Formula & Space group & lab value & Method & Result \\
\hline
Hf$_{5}$O$_{9}$S & P2$_{1}$/c & - & r2SCAN & mass density 9.88 g/cc; signed distance to the hull of all other phases (positive above) 32 meV per atom; cohesive energy of the solid 7.59 eV/atom \\
Hf$_{2}$O$_{7}$Tb$_{2}$ & Ama2 & - & HSE06 & mass density 9.16 g/cc; signed distance to the hull of all other phases (positive above) 27 meV per atom \\
B$_{6}$Si & R$\bar{3}$m & B6Si (orthorhombic, Pnnm): density = 2.47 g/cm³ & r2SCAN & mass density 2.36 g/cc; signed distance to the hull of all other phases (positive above) 63 meV per atom; DOS(E$_{F}$) 0.06 per eV per atom \\
CuO$_{5}$V$_{2}$ & P$\bar{1}$ & - & r2SCAN+U & mass density 4.46 g/cc; signed distance to the hull of all other phases (positive above) 4 meV per atom \\
As$_{2}$Sr$_{4}$Te & I$\bar{4}$2d & - & r2SCAN+rVV10 & mass density 4.74 g/cc; cohesive energy of the solid 3.92 eV/atom \\
Li$_{16}$Ni$_{4}$O$_{32}$P$_{7}$Si & P1 & - & r2SCAN+U & mass density 2.85 g/cc; signed distance to the hull of all other phases (positive above) 61 meV per atom \\
Co$_{5}$Ir$_{2}$ & C2/m & - & r2SCAN & mass density 13.25 g/cc; signed distance to the hull of all other phases (positive above) 36 meV per atom; cohesive energy of the solid 5.38 eV/atom; DOS(E$_{F}$) 0.76 per eV per atom \\
C$_{8}$Hf$_{9}$O$_{2}$ & R$\bar{3}$m & - & r2SCAN+rVV10 & mass density 12.39 g/cc; signed distance to the hull of all other phases (positive above) 55 meV per atom; cohesive energy of the solid 8.21 eV/atom; DOS(E$_{F}$) 0.08 per eV per atom \\
Ta4Mo3C8 & I4/mmm & - & r2SCAN & mass density 10.90 g/cc; signed distance to the hull of all other phases (positive above) 299 meV per atom; cohesive energy of the solid 7.44 eV/atom; DOS(E$_{F}$) 0.44 per eV per atom \\
Ga$_{2}$P$_{4}$SnZn & I$\bar{4}$ & - & r2SCAN & mass density 4.34 g/cc; signed distance to the hull of all other phases (positive above) 4 meV per atom; cohesive energy of the solid 3.39 eV/atom \\
BaIr4As12 & Im-3 & - & r2SCAN+rVV10 & mass density 9.38 g/cc; signed distance to the hull of all other phases (positive above) 55 meV per atom; cohesive energy of the solid 4.63 eV/atom; DOS(E$_{F}$) 0.55 per eV per atom \\
TeSO5 & P212121 & - & r2SCAN+rVV10 & mass density 4.34 g/cc; signed distance to the hull of all other phases (positive above) 10 meV per atom; cohesive energy of the solid 4.09 eV/atom \\
Ni2GeAs & R-3m & - & r2SCAN+rVV10 & mass density 7.23 g/cc; cohesive energy of the solid 4.32 eV/atom; DOS(E$_{F}$) 0.39 per eV per atom \\
CoNiSb$_{2}$Ti$_{2}$ & P$\bar{4}$m2 & - & r2SCAN & mass density 7.45 g/cc; signed distance to the hull of all other phases (positive above) 32 meV per atom; cohesive energy of the solid 4.55 eV/atom; DOS(E$_{F}$) 0.62 per eV per atom \\
AsP$_{3}$Pd$_{3}$Se$_{2}$ & Pbcn & - & r2SCAN & mass density 6.32 g/cc; signed distance to the hull of all other phases (positive above) 84 meV per atom; cohesive energy of the solid 3.73 eV/atom; DOS(E$_{F}$) 0.28 per eV per atom \\
Cs$_{2}$S$_{4}$Zn$_{3}$ & Ibam & density = 4.22 g/cm³ (Cs2Mn3S4 type, directly measured density) & r2SCAN & mass density 4.23 g/cc; signed distance to the hull of all other phases (positive above) -35 meV per atom; cohesive energy of the solid 3.13 eV/atom \\
B$_{6}$CP$_{6}$Si & R3m & - & r2SCAN+rVV10 & mass density 3.00 g/cc; signed distance to the hull of all other phases (positive above) 39 meV per atom; cohesive energy of the solid 5.55 eV/atom \\
KLiPb$_{5}$Rh$_{2}$ & I4/mcm & - & r2SCAN & mass density 9.03 g/cc; signed distance to the hull of all other phases (positive above) 63 meV per atom; cohesive energy of the solid 3.24 eV/atom; DOS(E$_{F}$) 0.30 per eV per atom \\
Pt$_{3}$S$_{4}$Se$_{2}$ & P3m1 & - & r2SCAN+rVV10 & mass density 8.26 g/cc; signed distance to the hull of all other phases (positive above) 12 meV per atom; cohesive energy of the solid 4.44 eV/atom \\
MgAl2Si2O8 & Cmce & - & r2SCAN & mass density 3.63 g/cc; signed distance to the hull of all other phases (positive above) 69 meV per atom; cohesive energy of the solid 6.24 eV/atom \\
AuCs$_{2}$ & P6$_{3}$/mmc & - & r2SCAN+rVV10 & mass density 4.03 g/cc; signed distance to the hull of all other phases (positive above) 80 meV per atom; cohesive energy of the solid 1.94 eV/atom; DOS(E$_{F}$) 0.67 per eV per atom \\
Ce$_{3}$H$_{12}$Pd$_{4}$ & Im$\bar{3}$m & - & r2SCAN & mass density 6.78 g/cc; signed distance to the hull of all other phases (positive above) 33 meV per atom; cohesive energy of the solid 3.44 eV/atom; DOS(E$_{F}$) 0.25 per eV per atom \\
CaMgTe$_{2}$ & Pnma & - & r2SCAN+rVV10 & mass density 4.57 g/cc; signed distance to the hull of all other phases (positive above) 43 meV per atom; cohesive energy of the solid 3.69 eV/atom \\
C$_{9}$O$_{17}$S & Cm & - & r2SCAN+D3 & mass density 1.66 g/cc; signed distance to the hull of all other phases (positive above) 27 meV per atom \\